Calculated properties

r²SCAN+rVV10 run on clean (2 × 1) Si(001) surface, band of the symmetric C-H stretch of CH3 bonded to Si (one mode per cell) at the reacting site after the step SiH3CH3(g) → SiH2CH3* + H* (at neighbouring atoms of two dimers in one row (bare Si and bare Ge)), 2.4 nm² per periodic cell (remark: the product may have lower forms) finished: harmonic wavenumber = 3007 cm-1, anharmonic wavenumber (Morse estimate) = 2878 cm-1, harmonic wavenumber with D in place of H = 2158 cm-1
LDA run on polar orthorhombic (Pca21) ZrO2 with In on 3.12% of the cation sites and Nb on 3.12% of the cation sites, σ = 0, Zr30InNbO64 SQS (one configuration), lowest path found for P reversal of 32 f.u., no constraint on the path (remark: not checked against measurements) finished: switching barrier = 32.4 meV per formula unit